At the PBEsol + Boltzmann transport with a constant mean free path level, Ga5 Ta6 [P6₃/mmc, #194] (r²SCAN geometry) (remark: the same calculation in r2SCAN missed its lab check) shows an initial slope dρ_H/dB of the ordinary Hall resistivity for B ∥ a at 295 K (negative if electron-like) of 7.08 ×10⁻¹⁰ m³/C, an ordinary Hall coefficient R0 in the low-field limit (T = 295 K, H ∥ c, negative for electrons) of 8.76 ×10⁻¹⁰ m³/C and an ordinary ⟨RH⟩ (295 K, B → 0, orientation average) of 7.64 ×10⁻¹⁰ m³/C.

At the binary-encounter-Bethe (BEB) theory on Hartree-Fock orbitals with an ωB97M-V threshold level, gaseous CO(OH)2 (name: carbonic acid) (remark: not checked against measurements) shows a k_ion (Maxwellian electrons, kBT = 2 eV) of 3.9e-17 m³/s, a k_ion (Maxwellian electrons, kBT = 3 eV) of 4.5e-16 m³/s, a k_ion (Maxwellian electrons, kBT = 5 eV) of 4e-15 m³/s and a k_ion (Maxwellian electrons, kBT = 10 eV) of 2.8e-14 m³/s.

At the HSE06-D3(BJ)//r2SCAN+rVV10 level, the etch step (*O)SiF3 + HF(g) + H2O(g) → *OH + H2O(g) + SiF4(g) (HF breaking the last Si-O back bond, with H2O as the proton's relay; once the site has reacted with 1 HF) on OH-terminated α-quartz SiO₂(0001) (9.7 geminal silanols/nm²) (1.44 nm² slab cell) (remark: not checked against measurements) shows a total co-adsorption energy of the two molecules in the initial state, negative for binding of -1.10 eV, an energy of the separated products relative to the separated reactants of -0.24 eV, an energy change from the separated reactants to the products as adsorbed, desorption not included of -0.60 eV and an E_des of both gaseous products of 0.36 eV.

At the BEEF-vdW on rescaled rev-vdW-DF2 geometries level, substitutional Ga at the Ta site 1.2 Å below the Si-terminated TaSi₂(101̄2) surface (Ga shifts off the site during geometry optimization) (remark: the same calculation in rev-vdW-DF2 missed its lab check on pure metals) shows a Ga-on-Ta defect formation energy E_f (chemical potentials: gas-phase GaH₃ − 3/2 H₂ for Ga, elemental solid for Ta) of 0.36 eV and an E_seg (vs. equivalent site 4.2 Å deep, negative when this site is preferred) of -2.32 eV.

According to DFT-HSE06, a F substitutional on P (F_P) in zincblende InP (net charge +2, off-centre F in the optimised geometry) (remark: rough, as a distortion around the defect is nearly unstable) has a longitudinal force constant between F and each of the 2 nearest In atoms neighboring it or its starting site of 2.2 eV/Å² and a k_stretch(F–In) for the 3rd–4th closest In to F among those adjacent to it or to its initial site of -0.5 eV/Å².

According to DFT-HSE06, the S-Ni pair (S_Si–Niᵢ) in c-Si (M_tot = 0 μ_B at q = 0, M_tot = 1 μ_B at q = -1, metastable state at q = 0) (remark: it has rearranged away from the named sites; from an extrapolated curve; such barriers missed their lab check, and real ones can be far lower) has a classical electron capture barrier at charge 0 from the configuration coordinate diagram of 0.19 eV.

At the DFT-r2SCAN level, a Ga substitutional on Si (Ga_Si) in β-Si₃N₄ (charge -1, atom: N with 2 Si at 1.68 Å and 1 Ga at 1.88 Å, 1.9 Å from the defect) shows a net Bader charge on N in the ground state of -2.16 e and a Δq_Bader(N) relative to the pristine bulk of 0.17 e.

According to DFT-PBEsol, tetragonal (P42/nmc) ZrO2 with Y on 6.25% of the cation sites and Ta on 6.25% of the cation sites (clamped to the polar phase's (001) plane at 0% biaxial strain, in its own lowest orientation, one quasi-random Zr28Y2Ta2O64 cell) (remark: the same calculation in r2SCAN+rVV10 missed its lab check) has a direction-averaged clamped-strain static permittivity of 59.3, a zero-frequency out-of-plane permittivity, strain-clamped, with in-plane fourfold axis of 86.3, a lowest eigenvalue of the clamped static dielectric tensor of 20.8, an intermediate principal value of the clamped static dielectric tensor of 66.1 and a highest principal static relative permittivity at constant strain of 91.1.